Cr6 Si1 W1 [Pm-3, No. 200] by PBEsol => lowest optical phonon frequency at Γ (imaginary shown as negative) 143.8 1/cm
Cd1 Mg2 Se4 Sn1 [Pmm2, No. 25] by MACE-MPA-0 (machine-learned potential) => lowest optical phonon frequency at Γ (imaginary shown as negative) 38.08 1/cm
scandium aluminate [P21/m, No. 11] by MACE-MPA-0 (machine-learned potential) => lowest optical phonon frequency at Γ (imaginary shown as negative) 119.2 1/cm
La4 Mo1 Sb1 Se2 [P2/m, No. 10] by SevenNet-l3i5 (machine-learned potential) => lowest optical phonon frequency at Γ (imaginary shown as negative) 18.32 1/cm
Cr4 N3 Si1 [P63/mmc, No. 194] by PET-OMat-S (machine-learned potential) (remark: not the ground state) => lowest optical phonon frequency at Γ (imaginary shown as negative) 44.10 1/cm
Ge2 La4 S1 Se1 [Cmmm, No. 65] by PBEsol => lowest optical phonon frequency at Γ (imaginary shown as negative) 76.88 1/cm
Ba2 Cd1 P2 [Cmc21, No. 36] by PET-MAD-S 1.6 (machine-learned potential) => lowest optical phonon frequency at Γ (imaginary shown as negative) 60.08 1/cm
Ca1 O6 Se1 Si1 [P312, No. 149] by PBEsol => lowest optical phonon frequency at Γ (imaginary shown as negative) 190.5 1/cm, mean clamped-ion dielectric constant 3.602, mean long-wavelength refractive index 1.898, double refraction (n_e − n_o) -0.196